First-principles data

MnZnOTe (11-20) (P3m1, No. 156), slab thickness = 5.9 Å | SevenNet-l3i5 (machine-learned potential) | surface energy: 0.12 J m-2
GaAl<sub>2</sub> (001) (C2/c, No. 15), slab thickness = 11.5 Å | PBE+D4 (remark: doubtful: it includes the strain energy of another functional's geometry) | surface energy: 1.09 J m-2
Si<sub>2</sub>CGe (11-20) (P3m1, No. 156), slab thickness = 8.6 Å | r²SCAN (remark: doubtful: it includes the strain energy of another functional's geometry) | surface energy: 0.37 J m-2
Si<sub>5</sub>CGe<sub>4</sub> (100) (Imm2, No. 44), slab thickness = 5.6 Å | PBE (remark: doubtful: it includes the strain energy of another functional's geometry) | surface energy: 0.97 J m-2
ScTaRu<sub>2</sub>Si<sub>2</sub> (100) (Pmn2<sub>1</sub>, No. 31), slab thickness = 8.0 Å | PET-OMat-S (machine-learned potential) | surface energy: 2.31 J m-2
TiSi (010) (Cmmm, No. 65), slab thickness = 8.4 Å | PET-OMat-S (machine-learned potential) | surface energy: 1.03 J m-2
AlSb (100) (I-4m2, No. 119), slab thickness = 8.2 Å | LDA (remark: doubtful: it includes the strain energy of another functional's geometry) | surface energy: 0.70 J m-2
D022 TaPd<sub>3</sub> (100), slab thickness = 5.9 Å | SevenNet-0 (machine-learned potential) | surface energy: 1.67 J m-2
Ti<sub>6</sub>CN<sub>5</sub> (010) (C2/m, No. 12), slab thickness = 9.0 Å | r²SCAN (remark: doubtful: it includes the strain energy of another functional's geometry) | surface energy: 2.89 J m-2
InAuCuSb (P3m1), (11-20) surface, 4.3 Å film | PBEsol (remark: doubtful: it includes the strain energy of another functional's geometry) | surface energy: 0.96 J m-2
SnGe<sub>2</sub>N<sub>4</sub> (010) (P2<sub>1</sub>/m, No. 11), slab thickness = 4.8 Å | r²SCAN | surface energy: 2.05 J m-2
arsenopyrite FeAsS (010), slab thickness = 11.2 Å | SevenNet-l3i5 (machine-learned potential) | surface energy: 1.00 J m-2